Calculated properties

Within DD-RSH-CAM, Pt on In's site in InAlP2 (P-4m2) is found to have a max. stable charge state q of 1 e and a minimum stable charge q_min of -2 e.
Al on La's site next to Zr on La's site in hexagonal La2O3 (P-3m1) (charge -1, atom: Al with 4 O at 1.77 to 1.83 Å, 1 Zr at 3.17 Å and 2 La at 3.23 Å, part of the defect) was studied in r2SCAN ΔSCF (remark: such values missed their lab check, which had only other elements), where its Al 2p XPS chemical shift vs. Al on the La site (q = 0) equals -0.24 eV, its Al 2p BE shift due to initial-state effects, relative to the Al-on-La defect at q = 0 equals -0.13 eV and its final-state relaxation contribution to the Al 2p BE shift (reference: Al on the La sublattice at charge 0) equals -0.11 eV.
SiH3N(C(CH3)(NCH3))(CH3) adsorbed on Co/Si-terminated CoSi2(110) was studied in detailed balance with unit sticking on r2SCAN+rVV10//rev-vdW-DF2 (remark: the same calculation in rev-vdW-DF2 missed its lab check on binding energies; some starts fell apart, so it may be short-lived), where its lg(k_des/s⁻¹) at T = 200 °C equals 7.6, its lg(k_des/s⁻¹) at T = 300 °C equals 9.7 and its lg(k_des/s⁻¹) at T = 400 °C equals 11.2.
SiCl adsorbed on Ni-terminated δ-Ni2Si(100) (axes b < a < c) precovered with 3.8 SiCl per nm² (1.05 nm² cell) was studied in rev-vdW-DF2, where its shortest interfacial Si–Ni bond, adsorbate Si to surface Ni equals 2.20 angstrom, its shortest bond from adsorbate Si to surface Si equals 2.71 angstrom and its internal Si-Cl bond length of the adsorbate equals 2.08 angstrom.
ring fragment cyclo[C(CH₃)N(CH₃)SiN(CH₃)] on Ni/Si-terminated NiSi(010), axes b < a < c was studied in optB88-vdW//rev-vdW-DF2 (remark: the same calculation in rev-vdW-DF2 missed its lab check), where its formation energy relative to CH₄(g), NH₃(g), SiH₄(g) and H₂(g) equals 2.62 eV.
Within rev-vdW-DF2//r2SCAN+rVV10, the etch step (*O)3Si(OCH3) + HCl(g) → (*O)3SiCl + CH3OH(g) (HCl replacing OCH3) on α-cristobalite SiO2(101) with 4.9 OCH3 per nm² (1.63 nm² cell) (remark: not checked against measurements) is found to have an E_ads of the reactant (negative if bound) of -0.33 eV, an energy of reaction for infinitely separated reactants and products of 0.29 eV, a reaction energy E_rxn (separated reactants to separated products, best of the sites sampled) of 0.21 eV, a reaction energy from separated reactants to adsorbed products of -0.07 eV and a desorption energy E_des of the volatile product of 0.35 eV.
An arsenic interstitial defect in 4H-SiC (P6₃mc) (4H, q=0, 1 unpaired electron(s), defect concentration 1e20 /cm³) was studied in r2SCAN + T-matrix and Boltzmann transport (remark: this method missed its lab check; leaves out scattering by the defect's spin or reorientation), where its average defect scattering rate of 2 THz phonons from the force-constant difference alone equals 0.47 ns⁻¹, its average defect scattering rate of 3 THz phonons from the force-constant difference alone equals 2.5 ns⁻¹, its average defect scattering rate of 4 THz phonons from the force-constant difference alone equals 9.8 ns⁻¹, its average defect scattering rate of 6 THz phonons from the force-constant difference alone equals 150 ns⁻¹, its average defect scattering rate of 8 THz phonons from the force-constant difference alone equals 170 ns⁻¹ and its average defect scattering rate of 12 THz phonons from the force-constant difference alone equals 110 ns⁻¹.
An O atom (bonded to 2 In and 1 Ga; 2.31 Å from the defect) at interstitial H (charge -1; as a hydroxyl; nearest metals Ga at 2.6 Å, In at 2.7 Å, In at 2.9 Å, In at 2.9 Å and Ga at 2.9 Å) in amorphous indium-gallium oxide (1:1 In:Ga) was studied in LAK on r2SCAN geometries (remark: such values missed their lab check; a learned potential made the glass; metals trap two of the electrons, and in HSE06 such forms are almost never as stable as charge +1), where its ¹⁷O NMR quadrupolar coupling parameter C_Q equals 5.49 MHz.
Within r2SCAN on HSE06 geometries, nitrogen incorporated on the oxygen sublattice paired with zinc incorporated on the indium sublattice in bixbyite In₂O₃ (Ia3̄) (charge +2, spin 1, on the In site with 6 O at a mean 2.19 Å, about C1 symmetry, nucleus: In with 5 O at 2.09 to 2.19 Å, 3.4 Å from the atom with the most spin) (remark: the isotropic part lacks core polarization) is found to have a ¹¹⁵In isotropic hyperfine constant of 5.21 MHz and a ¹¹⁵In dipolar hyperfine coupling T (A∥ = A_iso + 2T) of 2.83 MHz.
An ordered monolayer of the phosphonic acid C12H24F3O3P (R-PO(OH)2 → RPO3H* + ½ H2, R = 12,12,12-trifluorododecyl) on bare Rh(111) (4.02 molecules per nm², 1 per cell) was studied in optB88-vdW on rev-vdW-DF2 geometries (remark: not checked against measurements), where its energy of reaction per attached molecule starting from the unfunctionalised substrate and the gas (negative if downhill) equals -3.01 eV.
Within transition-state theory on r2SCAN+rVV10, a single Pd adatom on monolayer h-BN (remark: this method missed its lab check on barriers) is found to have a per-path rate constant for hopping in the lowest-barrier direction at 25 °C of 5.4e+08 s⁻¹, a per-path rate constant for hopping in the lowest-barrier direction at 100 °C of 2.6e+09 s⁻¹, a per-path rate constant for hopping in the lowest-barrier direction at 250 °C of 1.6e+10 s⁻¹ and a per-path rate constant for hopping in the lowest-barrier direction at 400 °C of 4.3e+10 s⁻¹.
Within r2SCAN, an O atom (bonded to 2 In and 1 Ga; 2.78 Å from the defect) at an O vacancy with one H 2.3 Å away (charge -1; as H on metal; the missing O was bonded to 1 In, 1 Ga and 1 Zn; the metals nearest to the vacant site are Ga at 1.6 Å, In at 1.8 Å, Zn at 2.6 Å, Zn at 2.9 Å and Ga at 3.4 Å) in non-crystalline In–Ga–Zn oxide with [In]:[Ga]:[Zn] = 2:1:1 (remark: such values missed their lab check; a learned potential made the glass; metals trap two of the electrons, and in HSE06 such forms are almost never as stable as charge +1) is found to have a ¹⁷O NMR quadrupolar coupling parameter C_Q of 4.27 MHz and a η (EFG) of 0.24.
Pd migration by the vacancy mechanism in ZrC (Fm-3m) (on Zr's site, paired with a vacancy of Zr) was studied in RPBE on r2SCAN geometries (remark: the same calculation in r2SCAN missed its lab check; a lower path may be missing), where its activation energy of diffusion at a fixed vacancy concentration equals 1.76 eV.
Within RPBE//rev-vdW-DF2, Zr(C2H4)Cp2Cl adsorbed on Al-terminated D023-ZrAl3(110) (remark: the same calculation in rev-vdW-DF2 missed its lab check) is found to have a formation energy relative to Zr(s), CH₄(g), HCl(g) and H₂(g) of 11.82 eV.
Within binary-encounter-Bethe (BEB) theory on G0W0 levels//ωB97X-D3(BJ), gaseous AlBr2I (name: dibromoiodoaluminium) (remark: this method missed its lab check) is found to have a maximum total EI cross section of 16.4 Å².
Within transition-state theory with Eckart tunneling on ωB97M-V//ωB97X-D3(BJ), the gas-phase formation of TaBr₂I₃ and HBr from TaBr₃I₂ and HI by protonolysis (remark: this method missed its lab check on rates) is found to have a decadic logarithm of the reaction rate constant in cm³ per molecule per second at 100 °C in the high-pressure limit of -18.6, a decadic logarithm of the reaction rate constant in cm³ per molecule per second at 200 °C in the high-pressure limit of -17.6, a decadic logarithm of the reaction rate constant in cm³ per molecule per second at 300 °C in the high-pressure limit of -16.9 and a decadic logarithm of the reaction rate constant in cm³ per molecule per second at 400 °C in the high-pressure limit of -16.4.
substitutional Ir at the Ta site 4.2 Å below the Si-terminated TaSi₂(101̄2) surface was studied in BEEF-vdW on rescaled rev-vdW-DF2 geometries (remark: the same calculation in rev-vdW-DF2 missed its lab check on pure metals), where its energy to replace one tantalum atom with iridium using the elemental solids as reservoirs equals 1.09 eV.
A Ga atom (neighbours O at 1.83, 1.90 and 1.94 Å; nearest metal In at 2.66 Å; 3.15 Å from the defect) with the most spin in its sphere at an O vacancy holding one H (charge 0; as H on metal; the missing O was bonded to 3 In; nearest metals In at 1.9 Å, In at 2.3 Å, In at 2.8 Å, In at 3.1 Å and Ga at 3.1 Å) in amorphous In-Ga-Zn oxide (In:Ga:Zn = 4:1:1) was studied in HSE06 on r2SCAN geometries (remark: not checked against measurements; a learned potential made the glass; the structure isn't a minimum in HSE06; this method's Ga and In couplings were 30 to 70% too small in two measured radicals; the isotropic part lacks core polarization; this form is never the stable one in HSE06), where its isotropic ⁶⁹Ga hyperfine interaction A_iso equals 1025 MHz, its smallest-magnitude principal value of the ⁶⁹Ga hyperfine tensor equals 969 MHz, its intermediate-magnitude principal component of the gallium-69 hyperfine interaction equals 976 MHz and its principal ⁶⁹Ga HFCC (largest in magnitude) equals 1131 MHz.
the arsenic vacancy with 2 added fluorine atoms near the interface of Al₂O₃ on Ga-terminated GaAs(001) (interface 1 (cation-terminated upper (001) face of GaAs under Al₂O₃), 1.7 Å into GaAs) was studied in HSE06 (remark: one site in one model; this method missed its lab check), where its A_iso(69Ga) of the atom with the highest spin population, q = 0 equals 2287.8 MHz.
the aqueous cleavage of the Ti-O bond of Ti(OH)3-OTi(OH)3 (a cluster model of TiO2) by H3PO4 (4 further explicit waters, etchant at 1 mol/L, a path on which the metal first binds the new group) was studied in PBE0-D3(BJ)/SMD//B3LYP-D4 (remark: this method missed its lab check; includes the metal's uptake of water; the metal may hold too few waters; forms with a further bridge, which can be much lower, were left out), where its relative Gibbs energy of the pre-reactive complex (25 °C, separated reactants as zero) equals -14.5 kJ mol⁻¹, its ΔG‡(TS1) vs. separated reactants (Ti–O formation, 25 °C) equals -1.6 kJ mol⁻¹, its relative free energy of the pre-cleavage intermediate carrying a new non-aqua ligand on the metal (25 °C, sum of isolated reactants set to zero) equals -25.7 kJ mol⁻¹, its ΔG(isolated reactants → transition state 2) for cleavage of the Ti–O bond at 25 °C equals 24.1 kJ mol⁻¹ and its ΔG of the product complex vs. separated reactants (25 °C) equals 0.9 kJ mol⁻¹.
Within rev-vdW-DF2, CF on the (0001) surface of ruthenium precovered with 5.9 nitrogen atoms per nm² (periodic surface cell of 1.02 square nanometres) is found to have a q_Bader(ads) of -0.40 e, a work function change upon adsorption, ΔΦ of 0.07 eV and a highest harmonic vibrational frequency of the adsorbate of 1185 cm^-1.
Within rev-vdW-DF2, an ordered monolayer of the sulfonic acid C10H5F17O3S (R-SO3H → RSO3* + H*, R = 1H,1H,2H,2H-perfluorodecyl, H* on a surface anion) on clean rutile GeO₂(110) (remark: not checked against measurements; sensitive to the slab's thickness; a small difference, which magnifies errors) is found to have a reaction energy ΔE_r per molecule inserted into the monolayer (from 2.24 to 2.80 molecules/nm², negative if downhill) of -2.8 eV and a reaction energy ΔE_r per molecule inserted into the monolayer (from 2.80 to 3.74 molecules/nm², negative if downhill) of -1.4 eV.
Within optB86b-vdW on r2SCAN geometries, yttrium diffusion via vacancies in Ta (Im3̄m) (substituting for Ta, as a complex with a vacant Ta site) (remark: the same calculation in r2SCAN missed its lab check on differences between solutes; may not be converged with the cell's size) is found to have a diffusion activation energy at the equilibrium vacancy concentration of 3.15 eV and an activation energy of diffusion at a fixed vacancy concentration of -0.03 eV.
interstitial H near the interface of amorphous Al2O3 on amorphous SiO2 (4.7 Å into the amorphous SiO2 from interface 1, bonded to 1 O at charge +1, bonded to 1 Si at charge -1) was studied in HSE06 (remark: one site in one model; a metastable level; the H stays a proton, with its electrons on the stack's own atoms; not converged with the cell's size; this method missed its lab check), where its 0/-1 trap level above the valence band edge of amorphous Al₂O₃ equals 3.55 eV, its thermodynamic transition level (0/-1), energy below the conduction band minimum of amorphous Al₂O₃ equals 1.89 eV, its 0/-1 trap level above the valence band edge of amorphous SiO₂ equals 4.06 eV and its thermodynamic transition level (0/-1), energy below the conduction band minimum of amorphous SiO₂ equals 3.41 eV.
Within PBEsol on r2SCAN geometries, an extra Ni atom in amorphous ZnSnO3 (Fermi level at mid-gap) (remark: not checked against measurements; a learned potential made the glass) is found to have a lowest-energy charge state of 2 e.
gaseous RhCp(vtms) (name: (cyclopentadienyl)(vinyltrimethylsilane)rhodium) was studied in r2SCAN-D4//ωB97X-D3(BJ) (remark: not checked against measurements), where its vertical ionization energy equals 6.42 eV, its AIE equals 6.22 eV, its adiabatic EA with rearrangement of the anion equals 1.03 eV and its VDE of the rearranged anion equals 1.72 eV.
Within PW6B95-D3(BJ)//ωB97X-D3(BJ), the bimolecular gas-phase exchange ZrHF₃ + BH₃ → ZrH₂F₂ + BH₂F (remark: not checked against measurements) is found to have a Δ_rH(298 K) of 78.9 kJ mol⁻¹.
C on P's site next to C on P's site in zinc-blende InP (F-43m) (charge +1, spin 1/2, about Cs symmetry) was studied in HSE06 (remark: this charge is never the stable one), where its total spin-up minus spin-down population of the C atoms equals 0.00 electrons, its total spin-up minus spin-down population of the In atoms equals 0.61 electrons and its total spin-up minus spin-down population of the P atoms equals 0.39 electrons.
Si interstitial near the SiO₂/Si₃N₄ interface (2.3 Å inward from interface 1 in amorphous Si₃N₄, bonded to 2 N at q = +2 and to 1 N + 3 Si at q = -2) was studied in r2SCAN (remark: one site in one model; its rebonding leaves an atom further out short of a bond; not converged with the cell's size; the same calculation in HSE06 missed its lab check), where its effective U for charge state +1 equals 1.85 eV.
Within r2SCAN+rVV10 with HSE06 band edges, a magnesium interstitial defect in ordered AlSb₀.₇₅As₀.₂₅ (P4̄3m) (ordered phase of the alloy, optimal growth conditions for incorporation, Mg chemical potential -0.5 eV relative to its elemental reference) (remark: a lower state may be missing; not checked against measurements) is found to have a formation energy E_f of the defect with charge +2 for a Fermi level at the top of the valence band of -0.28 eV, a formation energy E_f of the defect with charge +1 for a Fermi level at the top of the valence band of 0.68 eV and a formation energy ΔE_f with the Fermi level at the center of the bandgap of 1.15 eV.
Within rev-vdW-DF2//r2SCAN+rVV10, the etch reaction AlF3(s) + CH3COOH(g) → AlF2(CH3COO)(g) + HF(g) of bulk AlF3 (R-3c) (remark: only r2SCAN+rVV10 has a lab check's verdict) is found to have an overall reaction energy per atom removed of 2.42 eV.
an O vacancy near the interface of monoclinic HfO2(001) on amorphous SiO2 (6.2 Å into the amorphous SiO2 from interface 1) was studied in TASK (remark: one site in one model; one charge is only metastable; includes a wider rearrangement of the stack; the same calculation in HSE06 missed its lab check), where its +2/+1 transition energy with respect to the valence-band top of monoclinic HfO₂ equals 6.56 eV.